DFT results

Compound & Method & Remark & Result \\
\hline
amorphous Al61Si39 oxynitride with 32% N & r²SCAN & a learned potential made the glass & formation energy -2.38 eV/atom \\
a-Si15.8Y13.6Al7.4O63.2 & HSE06 & a learned potential made the glass & calculated gap with tail states 5.67 eV \\
a-Ta13.9Al7.4Zr5.8Hf5.2O67.7 & r²SCAN with HSE06's shift & a learned potential made the glass & calculated Tauc gap 4.85 eV; refractive index at 633 nm 2.031 \\
amorphous Sb22Sn15Ge13Se50 & r²SCAN with HSE06's shift & a learned potential made the glass; this method failed a lab check: Tauc gap, between like materials & calculated Tauc gap 0.624 eV \\
amorphous germanium-arsenic-tellurium (35 at.% Ge, 31 at.% As and 34 at.% Te) & r²SCAN+rVV10 & a learned potential made the glass & density 5.303 g/cm³; Young's modulus 30.2 GPa; mean coordination 3.04; mean bond length 2.587 Å; formation energy 0.0876 eV/atom \\
amorphous Ge25As10Se65 & r²SCAN & a learned potential made the glass & static dielectric constant 8.57 \\
a-Ta18.8Ti8La4O69.1 & r²SCAN with HSE06's shift & a learned potential made the glass & calculated Tauc gap 4.40 eV; refractive index at 633 nm 2.157 \\
a-Hf29.3Sr7.4Al2.3O43.9N17.1 & r²SCAN & a learned potential made the glass & static dielectric constant 19.9 \\
a-Ga13.7Sn11.1Zr8.1Zn4.1O63 & r²SCAN with HSE06's shift & a learned potential made the glass & refractive index at 633 nm 2.021 \\
a-Si29.3Ba6O64.7 & r²SCAN+rVV10 & a learned potential made the glass & density 2.926 g/cm³; Young's modulus 53.4 GPa; mean coordination of the cations 4.53; mean bond length 1.957 Å; formation energy -3.04 eV/atom \\
a-La10.5Hf9.1Ta7.7Y7.7O64.9 & r²SCAN & a learned potential made the glass & static dielectric constant 19.5 \\
amorphous silicon-selenium (42 at.% Si and 58 at.% Se) & r²SCAN & a learned potential made the glass & static dielectric constant 6.28 \\
amorphous Si73Al27 oxynitride with 51% N & r²SCAN+rVV10 & a learned potential made the glass & density 2.894 g/cm³; Young's modulus 177 GPa; mean coordination of the cations 4.08; mean bond length 1.738 Å; formation energy -1.97 eV/atom \\
a-B23.4Si15O54.9N6.8 & r²SCAN & a learned potential made the glass & static dielectric constant 3.84 \\
amorphous germanium-arsenic-sulfur (18 at.% Ge, 27 at.% As and 55 at.% S) & HSE06 & a learned potential made the glass & calculated gap without tail states 2.67 eV \\
amorphous silicon strontium oxynitride (Sr/(Si+Sr) = 0.22, N/(N+O) = 0.59) & r²SCAN+rVV10 & a learned potential made the glass & density 3.194 g/cm³; Young's modulus 114 GPa; mean coordination of the cations 4.57; mean bond length 2.020 Å; formation energy -1.90 eV/atom \\